Calculated properties

r²SCAN with HSE06 band edges gives the point defect S_{O} in zinc oxalate (P21/c) (Wyckoff 4e, fractional coordinates (0.2, 0.2, 0.82), defect formation energy minimized over allowed chemical potentials) (remark: further charges may be stable) a defect formation energy E^f for a mid-gap Fermi level of 1.30 eV.